{"formula": "trigonal Cd₂ZnS₂Te", "sg": "P3m1, #156", "xc": "PET-OMat-S (machine-learned potential)", "mean atomic volume [Å³/atom]": 27.3}
{"formula": "tetragonal MgCd₅Ir₄Ag₂ intermetallic", "sg": "I4/mmm, #139", "xc": "SevenNet-0 (machine-learned potential)", "remark": "doubtful: it relaxed to a cell whose proportions differ from the given one's by over 8%", "mean atomic volume [Å³/atom]": 17.7}
{"formula": "tetragonal Co₃Cu intermetallic", "sg": "P4/mmm, #123", "xc": "DFT (r2SCAN)", "mean atomic volume [Å³/atom]": 11.0}
{"formula": "PdNiSi2", "sg": "Pmc21", "xc": "rev-vdW-DF2", "mean atomic volume [Å³/atom]": 13.5}